Computed values

Formula; System; Method; Remark; Oxygen 1s core-level binding energy minus its mean value in the film without defects [eV]
a-InGaZnO4; "O atom (neighbours Ga at 1.86 Å (which has 4 O), Zn at 2.03 Å (5 O), In at 2.20 Å (6 O), In at 2.31 Å (6 O); 3.73 Å from the defect) at an O vacancy holding one H (charge +1; as H on metal; the missing O was bonded to 1 In, 2 Ga and 1 Zn; nearest metals Zn at 2.0 Å, Ga at 2.2 Å, In at 2.3 Å, Zn at 3.3 Å and Ga at 3.4 Å)"; r2SCAN ΔSCF; "not checked against measurements; a learned potential made the glass; includes a lasting rearrangement of the glass; without the cell's charged background, about 0.2 eV higher per unit of positive charge"; 0.14